compound	space group	case	functional	remark	result
4H-SiC	#186	(Mg_{Si}–V_{C}) defect complex, 4H polytype, charge -1, spin 1/2, on the hexagonal site of C and the quasi-cubic site of Si, about Cs symmetry, nucleus: C with 4 Si at 1.87 to 1.90 Å, 4.88 Å from the atom with the most spin, mean of 2 alike	DD-PBE0 on HSE06 geometries	-	¹³C isotropic hyperfine parameter a_iso 20.5 MHz; axial component b of the carbon-13 hyperfine tensor (A∥ = a + 2b) 2.68 MHz; site spin magnetisation (Voronoi-cell integration) 0.030 electrons
Ru-site Ag at the [11̄0] symmetric tilt Σ3 (112) grain boundary in CsCl-type RuAl	-	one solute atom per 0.87 nm²	DFT-r2SCAN	not checked against measurements; the host has moments that may be an artifact	solute segregation energy to the energetically preferred site from a substitutional site in bulk RuAl (negative if bound) -0.01 eV